## orthorhombic Ni$_4$PtFeMn$_2$ in #25
DFT (r2SCAN) results
density of states within about 0.2 eV of the Fermi level: 0.547 states/eV per atom
spin polarisation near the Fermi level: -44.95 %
largest spin moment on one atom: 3.757 μB

## rhombohedral ordered Sn$_{0.3}$Si$_{0.7}$ in #160
TPSS results
density of states within about 0.2 eV of the Fermi level: 0.051 states/eV per atom

## ZrTiN2 in P-6m2, -1.5% biaxial strain in the (0001) plane
DFT-PBE results
density of states within about 0.2 eV of the Fermi level: 0.293 states/eV per atom

## orthorhombic SnCuNi$_2$ in #40, +0.5% (001) biaxial strain
DFT-PBE results
density of states within about 0.2 eV of the Fermi level: 0.645 states/eV per atom
energy relative to the unstrained cell: 0.567 meV/atom
mean in-plane stress, positive in tension: 1.203 GPa